Simulation summary

BiCl3 (R32, no. 155) by r2SCAN with spin-orbit coupling -> spin splitting at the top of the valence band with the r2SCAN meta-GGA 2 meV, Rashba parameter at the VBM (r2SCAN) 0.09 eV Å, fraction of the valence-band-edge spin texture along a single axis (r2SCAN) 46 %, CBM spin splitting (r2SCAN) 2 meV, α_R (CBM, r2SCAN) 0.15 eV Å
TlAlTe2 (I4/mcm, no. 140) by r2SCAN with spin-orbit coupling -> spin splitting at the top of the valence band with the r2SCAN meta-GGA 0.000 meV, Rashba parameter at the VBM (r2SCAN) 0.00 eV Å, CBM spin splitting (r2SCAN) 0.000 meV, α_R (CBM, r2SCAN) 0.00 eV Å, r2SCAN VBM valley splitting 0.000 meV
CsAgF6 (R-3, no. 148) by r2SCAN with spin-orbit coupling -> spin splitting at the top of the valence band with the r2SCAN meta-GGA 0.000 meV, Rashba parameter at the VBM (r2SCAN) 0.00 eV Å, CBM spin splitting (r2SCAN) 0.000 meV, α_R (CBM, r2SCAN) 0.00 eV Å, r2SCAN VBM valley splitting 0.000 meV
RbAg3Te2 (C2/m, no. 12) by r2SCAN with spin-orbit coupling -> spin splitting at the top of the valence band with the r2SCAN meta-GGA 0.000 meV, Rashba parameter at the VBM (r2SCAN) 0.00 eV Å, CBM spin splitting (r2SCAN) 0.000 meV, α_R (CBM, r2SCAN) 0.00 eV Å, r2SCAN VBM valley splitting 0.000 meV
W2Se3S (P-6m2, no. 187) by r2SCAN with spin-orbit coupling -> spin splitting at the top of the valence band with the r2SCAN meta-GGA 463 meV, CBM spin splitting (r2SCAN) 62 meV, r2SCAN VBM valley splitting 463 meV
BiBr3 (R-3, no. 148) by r2SCAN with spin-orbit coupling -> spin splitting at the top of the valence band with the r2SCAN meta-GGA 0.000 meV, Rashba parameter at the VBM (r2SCAN) 0.00 eV Å, CBM spin splitting (r2SCAN) 0.000 meV, α_R (CBM, r2SCAN) 0.00 eV Å, r2SCAN VBM valley splitting 0.000 meV
PbSb2O6 (P-31m) by r2SCAN with spin-orbit coupling -> spin splitting at the top of the valence band with the r2SCAN meta-GGA 0.000 meV, Rashba parameter at the VBM (r2SCAN) 0.00 eV Å, CBM spin splitting (r2SCAN) 0.000 meV, α_R (CBM, r2SCAN) 0.00 eV Å, r2SCAN VBM valley splitting 0.000 meV
SrSc2Te4 (P2/m, no. 10) by r2SCAN with spin-orbit coupling -> spin splitting at the top of the valence band with the r2SCAN meta-GGA 0.000 meV, Rashba parameter at the VBM (r2SCAN) 0.00 eV Å, CBM spin splitting (r2SCAN) 0.000 meV, α_R (CBM, r2SCAN) 0.00 eV Å, r2SCAN VBM valley splitting 0.000 meV
Ba2PdTiO6 (Fm-3m) by r2SCAN with spin-orbit coupling -> spin splitting at the top of the valence band with the r2SCAN meta-GGA 0.000 meV, Rashba parameter at the VBM (r2SCAN) 0.00 eV Å, CBM spin splitting (r2SCAN) 0.000 meV, α_R (CBM, r2SCAN) 0.00 eV Å, r2SCAN VBM valley splitting 0.000 meV
TlInSiTe4 (I-4) by r2SCAN with spin-orbit coupling -> spin splitting at the top of the valence band with the r2SCAN meta-GGA 152 meV, CBM spin splitting (r2SCAN) 4 meV, r2SCAN VBM valley splitting 152 meV
AgHg2GaTe4 (Pmn2_1, no. 31) by r2SCAN with spin-orbit coupling -> spin splitting at the top of the valence band with the r2SCAN meta-GGA 3 meV, Rashba parameter at the VBM (r2SCAN) 0.61 eV Å, fraction of the valence-band-edge spin texture along a single axis (r2SCAN) 81 %, overall single-axis fraction of the VBM spin texture (r2SCAN) 73 %, CBM spin splitting (r2SCAN) 6 meV
Cs2Pt3Te2Se2 (Fmm2, no. 42) by r2SCAN with spin-orbit coupling -> spin splitting at the top of the valence band with the r2SCAN meta-GGA 12 meV, Rashba parameter at the VBM (r2SCAN) 0.13 eV Å, fraction of the valence-band-edge spin texture along a single axis (r2SCAN) 82 %, CBM spin splitting (r2SCAN) 39 meV, r2SCAN VBM valley splitting 0.000 meV
BiPaO4 (I41/amd) by r2SCAN with spin-orbit coupling -> spin splitting at the top of the valence band with the r2SCAN meta-GGA 0.000 meV, Rashba parameter at the VBM (r2SCAN) 0.00 eV Å, CBM spin splitting (r2SCAN) 0.000 meV, α_R (CBM, r2SCAN) 0.00 eV Å, r2SCAN VBM valley splitting 0.000 meV
(H3O)PbI3 (R3, no. 146) by r2SCAN with spin-orbit coupling -> spin splitting at the top of the valence band with the r2SCAN meta-GGA 7 meV, Rashba parameter at the VBM (r2SCAN) 0.09 eV Å, fraction of the valence-band-edge spin texture along a single axis (r2SCAN) 44 %, overall single-axis fraction of the VBM spin texture (r2SCAN) 42 %, CBM spin splitting (r2SCAN) 19 meV
Hg2AlPSe2 (Imm2, no. 44) by r2SCAN with spin-orbit coupling -> spin splitting at the top of the valence band with the r2SCAN meta-GGA 3 meV, Rashba parameter at the VBM (r2SCAN) 0.12 eV Å, fraction of the valence-band-edge spin texture along a single axis (r2SCAN) 75 %, overall single-axis fraction of the VBM spin texture (r2SCAN) 75 %, CBM spin splitting (r2SCAN) 5 meV
K2In2Al3F13 (P-1) by r2SCAN with spin-orbit coupling -> spin splitting at the top of the valence band with the r2SCAN meta-GGA 0.000 meV, Rashba parameter at the VBM (r2SCAN) 0.00 eV Å, CBM spin splitting (r2SCAN) 0.000 meV, α_R (CBM, r2SCAN) 0.00 eV Å, r2SCAN VBM valley splitting 0.000 meV
SnBr2 (Pnma) by r2SCAN with spin-orbit coupling -> spin splitting at the top of the valence band with the r2SCAN meta-GGA 0.000 meV, Rashba parameter at the VBM (r2SCAN) 0.00 eV Å, CBM spin splitting (r2SCAN) 0.000 meV, α_R (CBM, r2SCAN) 0.00 eV Å, r2SCAN VBM valley splitting 0.000 meV
KBi3O4I2 (Amm2, no. 38) by r2SCAN with spin-orbit coupling -> spin splitting at the top of the valence band with the r2SCAN meta-GGA 5 meV, CBM spin splitting (r2SCAN) 338 meV, α_R (CBM, r2SCAN) 1.90 eV Å, fraction of the CBM spin texture along a single axis (r2SCAN) 56 %, overall uniaxial spin fraction at the conduction band minimum in r²SCAN 51 %
KNbO2 (P6_3/mmc, no. 194) by r2SCAN with spin-orbit coupling -> spin splitting at the top of the valence band with the r2SCAN meta-GGA 0.000 meV, Rashba parameter at the VBM (r2SCAN) 0.00 eV Å, CBM spin splitting (r2SCAN) 0.000 meV, α_R (CBM, r2SCAN) 0.00 eV Å, r2SCAN VBM valley splitting 0.000 meV
PbInSeI (P6_3mc, no. 186) by r2SCAN with spin-orbit coupling -> spin splitting at the top of the valence band with the r2SCAN meta-GGA 14 meV, Rashba parameter at the VBM (r2SCAN) 0.63 eV Å, fraction of the valence-band-edge spin texture along a single axis (r2SCAN) 50 %, overall single-axis fraction of the VBM spin texture (r2SCAN) 50 %, CBM spin splitting (r2SCAN) 28 meV